{"compound": "hexagonal CaP(10-10) on tetragonal CuGaS2(101)", "method": "r2SCAN+rVV10 with HSE06 band edges", "E_v(CaP) - E_v(CuGaS2) [eV]": 0.229, "E_c(CaP) - E_c(CuGaS2) [eV]": -0.928}
{"compound": "rhombohedral RbErO2(0001) on zircon-type ZrSiO4(100)", "method": "r2SCAN+rVV10 with HSE06 band edges", "remark": "4f levels left out", "E_v(RbErO2) - E_v(ZrSiO4) [eV]": 5.22, "E_c(RbErO2) - E_c(ZrSiO4) [eV]": 3.82}
{"compound": "Fm-3m SnTe(100) on I4/mmm Ba2SnO4(001)", "method": "r2SCAN+rVV10 with HSE06 band edges", "E_v(SnTe) - E_v(Ba2SnO4) [eV]": 2.36, "E_c(SnTe) - E_c(Ba2SnO4) [eV]": -1.80}
{"compound": "hexagonal Si3N4(0001) on trigonal SnS2(0001)", "method": "r2SCAN+rVV10 with HSE06 band edges", "E_v(Si3N4) - E_v(SnS2) [eV]": 1.47, "E_c(Si3N4) - E_c(SnS2) [eV]": 4.98}
{"compound": "Pnma SnSe(100) on F-43m GaAs(111)B", "method": "r2SCAN+rVV10 with HSE06 band edges", "E_v(SnSe) - E_v(GaAs) [eV]": -0.376, "E_c(SnSe) - E_c(GaAs) [eV]": -0.699}
{"compound": "R-3m KLaTe2(11-20) on I4/mmm Bi2O2Se(103)", "method": "r2SCAN+rVV10 with HSE06 band edges", "E_v(KLaTe2) - E_v(Bi2O2Se) [eV]": 0.369, "E_c(KLaTe2) - E_c(Bi2O2Se) [eV]": 1.38}
{"compound": "c-BN(110) on cubic RbH(110), lattice match 2", "method": "r2SCAN+rVV10 with HSE06 band edges", "E_v(BN) - E_v(RbH) [eV]": -1.78, "E_c(BN) - E_c(RbH) [eV]": 0.110}
{"compound": "rhombohedral RbDyS2(10-14) on cubic InP(110)", "method": "r2SCAN+rVV10 with HSE06 band edges", "remark": "4f levels left out", "E_v(RbDyS2) - E_v(InP) [eV]": -0.937, "E_c(RbDyS2) - E_c(InP) [eV]": 0.821}